According to MACE-MPA-0 (a learned potential that was trained on PBE), at its own relaxed structure and not DFT's, L12 LaPd3 (Pm-3m) has an energy of formation of -0.81 eV per atom.

Experimentally, USi3 (Pm-3m) has a formation enthalpy of -31.6 kcal/mol (298 K). According to rVV10, uranium trisilicide (Pm-3m) has an energy of formation of -0.29 eV per atom.

At the r²SCAN, corrected for spin-orbit coupling level, Cu3Au-type HfRh3 shows an energy of formation of -0.78 eV per atom.

At the r²SCAN, corrected for spin-orbit coupling level, Nb3Au (Pm-3n) shows an energy of formation of -0.16 eV per atom.